DFT results

Compound, Space group, Case, Theory, Remark, Result
InGa2N2As, P3m1, "neutral Ga vacancy (next to 4 As), 48-atom cell", r2SCAN meta-GGA, -, mean outward relaxation of the nearest neighbours around the defect -0.316 Å; max. displacement of host atoms 0.377 Å
BaAg₂GeSSe₃, "P1, no. 1", "neutral Se-on-S antisite, 32-atom simulation cell", r2SCAN meta-GGA, -, mean outward relaxation of the nearest neighbours around the defect 0.078 Å; max. displacement of host atoms 0.105 Å
Sr₂HfPtO₆, "C2/m, no. 12", "neutral vacant Sr site, 30-atom simulation cell", r2SCAN meta-GGA, -, mean outward relaxation of the nearest neighbours around the defect 0.179 Å; max. displacement of host atoms 0.203 Å
ordered Ga₀.₅Al₀.₅P, "P2₁/m, no. 11", "neutral P-on-Ga antisite, 32-atom simulation cell", r2SCAN meta-GGA, -, mean outward relaxation of the nearest neighbours around the defect 0.051 Å; max. displacement of host atoms 0.403 Å
Ga₃Al₂N₄P, "Cm, no. 8", "neutral P-on-Ga antisite (site 3 of 3), 30-atom simulation cell", HSE06 hybrid DFT, -, mean outward relaxation of the nearest neighbours around the defect 0.106 Å; max. displacement of host atoms 0.423 Å
ordered Cs₀.₅K₀.₅O, "C2/c, no. 15", "neutral vacant Cs site, 32-atom simulation cell", r2SCAN meta-GGA, doubtful: the cell's symmetry or starting geometry may have kept it from a lower structure, mean outward relaxation of the nearest neighbours around the defect 0.037 Å; max. displacement of host atoms 0.579 Å
Cu₂CdGeS₄, "I4̄2m, no. 121", "neutral vacant Cd site, 32-atom simulation cell", r2SCAN meta-GGA, -, mean outward relaxation of the nearest neighbours around the defect -0.176 Å; max. displacement of host atoms 0.184 Å
V₇Ni, "Im3̄m, no. 229", "neutral vacant vanadium site (next to 2 Ni and 6 V), 32-atom simulation cell", r2SCAN meta-GGA, -, mean outward relaxation of the nearest neighbours around the defect -0.058 Å; max. displacement of host atoms 0.079 Å
ordered Sn₀.₂₅Ge₀.₇₅, "C2/m, no. 12", "neutral Sn-on-Ge antisite (site 6 of 6), 32-atom simulation cell", r2SCAN meta-GGA, -, mean outward relaxation of the nearest neighbours around the defect 0.131 Å; max. displacement of host atoms 0.153 Å
Na₂AcBiSe₄, "P2/m, no. 10", "neutral Bi-on-Ac antisite, 32-atom simulation cell", r2SCAN meta-GGA, -, mean outward relaxation of the nearest neighbours around the defect -0.113 Å; max. displacement of host atoms 0.129 Å
SnSi₆, "C2/m, no. 12", "neutral vacant Si site (site 6 of 6), 42-atom simulation cell", r2SCAN meta-GGA, -, mean outward relaxation of the nearest neighbours around the defect -0.343 Å; max. displacement of host atoms 0.469 Å
SrPdRhGe₂, "P4/nmm, no. 129", "neutral Ge-on-Rh antisite, 30-atom simulation cell", r2SCAN meta-GGA, -, mean outward relaxation of the nearest neighbours around the defect 0.087 Å; max. displacement of host atoms 0.089 Å
Rh₂Cd₅, "Pbam, no. 55", "neutral vacant Cd site (site 3 of 3), 28-atom simulation cell", r2SCAN meta-GGA, -, mean outward relaxation of the nearest neighbours around the defect -0.043 Å; max. displacement of host atoms 0.241 Å
Ti₂NbSn, "P4/mmm, no. 123", "neutral Ti-on-Sn antisite, 32-atom simulation cell", r2SCAN meta-GGA, -, mean outward relaxation of the nearest neighbours around the defect -0.024 Å; max. displacement of host atoms 0.055 Å
MgSc₄Ag₅, "P4/mmm, no. 123", "neutral Mg-on-Sc antisite (site 2 of 2), 40-atom simulation cell", r2SCAN meta-GGA, -, mean outward relaxation of the nearest neighbours around the defect 0.000 Å; max. displacement of host atoms 0.058 Å
La₂Pd₆BSn, "C2/m, no. 12", "neutral La-on-Pd antisite, 30-atom simulation cell", r2SCAN meta-GGA, -, mean outward relaxation of the nearest neighbours around the defect -0.002 Å; max. displacement of host atoms 0.989 Å
La₆AlBi, "P4/mmm, no. 123", "neutral vacant La site (next to 2 Al, 2 Bi and 8 La), 32-atom simulation cell", r2SCAN meta-GGA, -, mean outward relaxation of the nearest neighbours around the defect -0.148 Å; max. displacement of host atoms 0.405 Å
CdPd₃O₄, "Pm3̄n, no. 223", "neutral vacant Pd site, 32-atom simulation cell", r2SCAN meta-GGA, -, mean outward relaxation of the nearest neighbours around the defect 0.092 Å; max. displacement of host atoms 0.211 Å
Ga3AlPSb3, Pmm2, "neutral P vacancy, 32-atom cell", DFT (PBEsol), -, mean outward relaxation of the nearest neighbours around the defect -0.288 Å; max. displacement of host atoms 0.531 Å
HfZr₂V₂N₅, "R3̄m, no. 166", "neutral vacant N site (next to 6 Zr), 40-atom simulation cell", r2SCAN meta-GGA, doubtful, mean outward relaxation of the nearest neighbours around the defect 0.003 Å; max. displacement of host atoms 0.088 Å
SrRh₆SbAs₃, "P6̄m2, no. 187", "neutral As-on-Rh antisite (4-fold site), 33-atom simulation cell", r2SCAN meta-GGA, -, mean outward relaxation of the nearest neighbours around the defect 0.138 Å; max. displacement of host atoms 0.203 Å
Ti4Nb3Pd, Pmmm, "neutral Nb vacancy (14-fold site), 32-atom cell", r2SCAN meta-GGA, doubtful: the result may have an error that comes from the set-up or the analysis, mean outward relaxation of the nearest neighbours around the defect -0.040 Å
HfSiC₂, "P4̄m2, no. 115", "neutral vacant Hf site, 32-atom simulation cell", r2SCAN meta-GGA, -, mean outward relaxation of the nearest neighbours around the defect -0.394 Å; max. displacement of host atoms 1.017 Å
Na₄MgSi₂Se₆, "C2, no. 5", "neutral vacant Na site (site 3 of 4), 26-atom simulation cell", r2SCAN meta-GGA, -, mean outward relaxation of the nearest neighbours around the defect -0.006 Å; max. displacement of host atoms 0.162 Å
TaW₆Mo, "P4/mmm, no. 123", "neutral W-on-Mo antisite, 32-atom simulation cell", r2SCAN meta-GGA, -, mean outward relaxation of the nearest neighbours around the defect 0.003 Å; max. displacement of host atoms 0.003 Å
SrAg₆Sn₂, "P4/mmm, no. 123", "neutral vacant Sr site, 36-atom simulation cell", r2SCAN meta-GGA, -, mean outward relaxation of the nearest neighbours around the defect -0.019 Å; max. displacement of host atoms 0.060 Å
H₄FeO₂Br₂, "C2/m, no. 12", "neutral vacant O site, 36-atom simulation cell", r2SCAN meta-GGA, -, mean outward relaxation of the nearest neighbours around the defect -0.724 Å; max. displacement of host atoms 0.787 Å
NbMoPt₂Al₄, "Pmm2, no. 25", "neutral vacant Al site (site 4 of 4), 32-atom simulation cell", r2SCAN meta-GGA, -, mean outward relaxation of the nearest neighbours around the defect -0.042 Å; max. displacement of host atoms 0.193 Å
SrRhGe2Si, I4mm, "neutral Sr vacancy, 45-atom cell", r2SCAN meta-GGA, -, mean outward relaxation of the nearest neighbours around the defect -0.060 Å; max. displacement of host atoms 0.139 Å
Nb₆Mo₅Al, "C2/m, no. 12", "neutral vacant Mo site (site 2 of 3), 24-atom simulation cell", r2SCAN meta-GGA, -, mean outward relaxation of the nearest neighbours around the defect -0.038 Å; max. displacement of host atoms 0.052 Å
SrIn₅, "P6/mmm, no. 191", "neutral Sr-on-In antisite (14-fold site), 36-atom simulation cell", r2SCAN meta-GGA, -, mean outward relaxation of the nearest neighbours around the defect 0.051 Å; max. displacement of host atoms 0.120 Å
Y2CN2O2, P63/mmc, "neutral C vacancy, 42-atom cell", HSE06 hybrid DFT, -, mean outward relaxation of the nearest neighbours around the defect -0.586 Å; max. displacement of host atoms 0.586 Å